Formula	Space group	Case	Functional	Result
orthorhombic Zr5Si2P2	No. 64	-	DFT-r2SCAN	bulk modulus B 144 GPa
hexagonal RbHf5N6	No. 187	-	DFT-r2SCAN	E_f -1.7 eV atom⁻¹
Y3CoRuAu4Si6	I-4m2	-	DFT-r2SCAN	shear modulus 65 GPa; elastic modulus 170 GPa
KNa2SbSe3	P213	(100) surface	r²SCAN+rVV10	surface energy per unit area 0.3 J m⁻²